Formula, Symmetry, Theory, Result
cubic Tl2RhBr6, Fm-3m, r²SCAN+rVV10, "electrons per atom (filled shells, Tl 6s) 2.0; band centre from the Fermi level (filled shells, Tl 6s) -3.46 eV; electrons per atom (filled shells, Tl 6p) 0.8; electrons per atom (filled shells, Rh 4d) 7.6; band centre from the Fermi level (filled shells, Rh 4d) -2.62 eV; electrons per atom (filled shells, Br 4p) 5.2"
orthorhombic V3Mo2Ru, Cmmm, r2SCAN meta-GGA, plasma frequency 5.66 eV; rms Fermi velocity 5.75 ×10⁵ m/s; resistivity times mean free path 9.33 ×10⁻¹⁶ Ω m²; lowest plasma frequency 5.63 eV; highest plasma frequency 5.68 eV; resistivity times mean free path along best axis 9.17 ×10⁻¹⁶ Ω m²